First-principles data

formula & space group & system & theory & result \\
\hline
ordered LuSe$_{0.75}$S$_{0.25}$ & Pm$\bar{3}$m & - & BEEF-vdW & N(E) within ~0.4 eV of E$_{F}$ 0.477 states/eV per atom \\
Pd4Al7Co & Fd-3m & far pair & vdW-DF & N(E) within ~0.4 eV of E$_{F}$ 0.569 states/eV per atom; spin polarization P close to the Fermi level -34.44 %; total spin magnetic moment of the cell 2.533 Bohr magnetons; largest local magnetic moment (spin contribution) 1.472 Bohr magnetons \\
Hf$_{3}$NbMo$_{2}$N$_{6}$ (hafnium niobium molybdenum nitride) & R3 & - & TPSS & N(E) within ~0.4 eV of E$_{F}$ 0.279 states/eV per atom \\
Ca2Pd6As3 & P31m & neutral Ca-on-Pd antisite (10-fold site), 33-atom cell & HSE06 & N(E) within ~0.4 eV of E$_{F}$ 0.281 states/eV per atom \\